Computed values

Compound	System	Theory	Remark	Electron injection barrier shift (positive = EWF increase) [eV]
substitutional H at the O site in an amorphous HfO2 stack between TiN(001) electrodes	1.8 Å from the outermost atomic plane of the electrode at interface 1, coordinated by 2 Hf and 1 Ti, 8.6×10¹³ cm⁻²	GGA-PBEsol	one site in one model; only its sign was checked against measurements	-0.08
Mo(110)/monoclinic HfO2(010)/Mo(110) heterostructure with 5.6 added O atoms per nm² and Sr replacing one Hf atom	interface 1, 2.9 Å from the electrode's outermost plane, site with 7 O neighbours, 9.4×10¹³ per cm²	GGA-PBEsol	one site in one model; only its sign was checked against measurements	0.24